mercury bismuth antimonide HgBiSb (I4mm, No. 107) | r²SCAN+rVV10 | intensity reflection coefficient at 450 nm: 79 % | intensity reflection coefficient at 550 nm: 80 % | intensity reflection coefficient at 633 nm: 78 % | intensity reflection coefficient at 650 nm: 79 %
iridium copper cadmium hydride IrCuCdH6 (C2, No. 5) | r²SCAN | electron effective mass along b: 0.29 m0 | electron effective mass m_e* at 19° from the (001) normal: 0.69 m0 | effective mass of electrons at an angle of 19° to the crystallographic a axis: 2.4 m0